Calculated properties

aqueous exchange reaction with reactants CH3COOH + Ti(OH)3(NHTi(OH)3) and products Ti(OH)3(OC(O)(CH3)) + Ti(OH)3(NH2), non-ionized species at 1 mol·L⁻¹ in pure water, solvent not modeled explicitly by r2SCAN-D4/SMD//B3LYP-D4 (remark: checked against only a few measurements) → Gibbs energy of reaction at 25 °C -67.7 kJ/mol
aqueous process yielding Si(OH)2(CH3)(OP(O)(OH)2) + SiH3(OH) from Si(OH)2(CH3)(OSiH3) + H3PO4, non-ionized species at 1 mol·L⁻¹ in pure water, solvent not modeled explicitly by ωB97M-V/C-PCM//B3LYP-D4 (remark: checked against only a few measurements) → Gibbs energy of reaction at 25 °C 3.8 kJ/mol
aqueous reaction with reactants HCl and Si(OH)(NHSiH3)3 and products SiH3(NH2) and SiCl(OH)(NHSiH3)2, non-ionized species at 1 mol·L⁻¹ in pure water, solvent not modeled explicitly by DLPNO-CCSD(T)/CBS//B3LYP-D4 plus ωB97M-V/SMD solvation (remark: checked against only a few measurements) → Gibbs energy of reaction at 25 °C -31.3 kJ/mol
aqueous reaction with reactants Si(NH2)3(NHBH2) and HF and products BH2(NH2) and SiF(NH2)3, non-ionized species at 1 mol·L⁻¹ in pure water, solvent not modeled explicitly by ωB97M-V/SMD//B3LYP-D4 (remark: ωB97M-V favors borates' fluorination far too much, to judge by measurements; the continuum hydrates HF too weakly) → Gibbs energy of reaction at 25 °C -103.5 kJ/mol, electronic energy of reaction -95.3 kJ/mol